{"compound": "wurtzite-kesterite Ag₂ZnSiS₄", "system": "Hg at the Zn position, 1 of 4 replaced", "method": "DFT (PBEsol)", "substitution energy E_sub [eV]": 1.31}
{"compound": "La₂SiO₅", "space_group": "P2₁/c", "system": "Fe at the Si position, 1 of 4 replaced", "method": "DFT (PBEsol)", "substitution energy E_sub [eV]": 5.75}
{"compound": "TiRuAl₂", "space_group": "F4̄3m", "system": "Sc at the Ti position, 1 of 16 replaced", "method": "PET-MAD-S 1.6 (machine-learned potential)", "substitution energy E_sub [eV]": 0.25}
{"compound": "C15 TaV₂", "system": "Na at the Ta position, 1 of 8 replaced", "method": "DFT-LDA", "remark": "doubtful: it includes the strain energy of another functional's geometry", "substitution energy E_sub [eV]": 4.66}
{"compound": "In₂GaAl₃Sb₆", "space_group": "Pmm2", "system": "Sn at the Al position (site 1 of 2), 1 of 6 replaced", "method": "MS0", "remark": "doubtful: it includes the strain energy of another functional's geometry", "substitution energy E_sub [eV]": 1.10}
{"compound": "AlB2-type MgB₂", "space_group": "P6/mmm", "system": "F at the B position, 1 of 48 replaced", "method": "HSE06 hybrid DFT", "substitution energy E_sub [eV]": -1.69}
{"compound": "Ta₂RuPt", "space_group": "I4/mmm", "system": "Co at the Ru position, 1 of 8 replaced", "method": "DFT (PBEsol)", "substitution energy E_sub [eV]": 0.41}
{"compound": "RuCo₂NiAl₄", "space_group": "C2", "system": "Cu at the Ni position, 1 of 4 replaced", "method": "DFT (PBEsol)", "substitution energy E_sub [eV]": 0.83}
{"compound": "Pt2Bi3Te", "space_group": "P-3", "system": "Br substituting for Te, 1 in 6", "method": "PET-MAD-S 1.6 (machine-learned potential)", "substitution energy E_sub [eV]": 0.52}
{"compound": "CrNiP", "space_group": "P6̄2m", "system": "S at the P position (9-fold site), 1 of 9 replaced", "method": "PET-OMat-S (machine-learned potential)", "substitution energy E_sub [eV]": 1.00}
{"compound": "LiFeO3", "space_group": "P1", "system": "Co substituting for Fe (site 2 of 2), 1 in 6", "method": "r²SCAN+rVV10", "remark": "not the ground state; doubtful: it includes the strain energy of another functional's geometry", "substitution energy E_sub [eV]": 1.59}
{"compound": "4H-SnS₂", "space_group": "P6₃mc", "system": "Cu at the Sn position, 1 of 8 replaced", "method": "r²SCAN+D3(BJ)", "substitution energy E_sub [eV]": 2.85}
{"compound": "γ-MoC", "space_group": "P6̄m2", "system": "Ge at the Mo position, 1 of 18 replaced", "method": "rVV10", "remark": "doubtful: it includes the strain energy of another functional's geometry", "substitution energy E_sub [eV]": 5.09}
{"compound": "antiperovskite Sr₃NBi", "system": "As at the N position, 1 of 7 replaced", "method": "PBEsol+D3", "remark": "doubtful: it includes the strain energy of another functional's geometry", "substitution energy E_sub [eV]": 1.32}
{"compound": "Zn₃Sn₂O₇", "space_group": "Cmc2₁", "system": "Cd at the Zn position (site 2 of 2), 1 of 12 replaced", "method": "optB88-vdW", "remark": "doubtful: it includes the strain energy of another functional's geometry", "substitution energy E_sub [eV]": 0.91}
{"compound": "LiLa2FeO6", "space_group": "R-3", "system": "In substituting for Li, 1 in 4", "method": "vdW-DF", "remark": "not the ground state; doubtful: it includes the strain energy of another functional's geometry", "substitution energy E_sub [eV]": 1.56}
{"compound": "InCu3Ga4O8", "space_group": "Pmm2", "system": "Pb substituting for Ga (site 1 of 2), 1 in 8", "method": "DFT-LDA", "remark": "doubtful: it includes the strain energy of another functional's geometry", "substitution energy E_sub [eV]": 4.37}
{"compound": "Y₅ZrN₆", "space_group": "C2/m", "system": "C at the N position (site 1 of 2), 1 of 18 replaced", "method": "DFT (PBEsol)", "substitution energy E_sub [eV]": 3.05}
{"compound": "rhombohedral BiFeO₃", "space_group": "R3c", "system": "As at the O position, 1 of 18 replaced", "method": "vdW-DF-cx", "remark": "doubtful: it includes the strain energy of another functional's geometry", "substitution energy E_sub [eV]": 4.92}
{"compound": "Sn6Sb2TeSe3", "space_group": "P-1", "system": "Cl substituting for Se (site 2 of 2), 1 in 9", "method": "r²SCAN+rVV10+SOC", "remark": "doubtful: it includes the strain energy of another functional's geometry", "substitution energy E_sub [eV]": -0.73}
{"compound": "reidite (ZrSiO₄)", "space_group": "I4₁/a", "system": "Zn at the Si position, 1 of 8 replaced", "method": "N12", "remark": "doubtful: it includes the strain energy of another functional's geometry", "substitution energy E_sub [eV]": 8.20}
{"compound": "MgCo₆Zn₆", "space_group": "C2/m", "system": "Rh at the Co position (site 1 of 2), 1 of 12 replaced", "method": "DFT (PBEsol)", "substitution energy E_sub [eV]": -0.30}
{"compound": "Ti₄ZnGeC₂", "space_group": "P6̄m2", "system": "N at the C position, 1 of 8 replaced", "method": "DFT (PBEsol)", "substitution energy E_sub [eV]": -2.17}
{"compound": "kesterite Cu₂ZnGeS₄", "space_group": "I4̄", "system": "Mo at the Zn position, 1 of 4 replaced", "method": "PET-OMat-S (machine-learned potential)", "substitution energy E_sub [eV]": 2.36}